[HSE06] KHI2 (space group I4/mcm), under biaxial strain of +1.5% in the (001) plane: lowest optical phonon frequency at Γ (imaginary shown as negative) = 24.87 1/cm
[HSE06] Ni4PdCo (space group F-43m) (remark: doubtful: the run may have ended in a false, metastable or unconverged electronic or spin state): lowest optical phonon frequency at Γ (imaginary shown as negative) = -331.8 1/cm
[r2SCAN] Rh2CoAl3 (space group P4/mmm): lowest optical phonon frequency at Γ (imaginary shown as negative) = 127.5 1/cm
[PBEsol] Y4SbS3 (space group I4/mmm): lowest optical phonon frequency at Γ (imaginary shown as negative) = 69.15 1/cm, phonon-limited basal-plane resistivity at 300 K = 33.74 uOhm cm, c-axis ρe-ph at 300 K = 44.87 uOhm cm, λ = 0.671, electron mean free path at 300 K = 3.987 nm